First-principles data

Formula & Symmetry & Theory & Result \\
\hline
Cu1 In5 Sr1 & I4/mmm, tetragonal & DFT-r2SCAN & volume 26 Å³/atom \\
Ag1 Ir2 O6 Sc1 & P-1, triclinic & DFT-r2SCAN & magnetic moment 0.0 μB/atom \\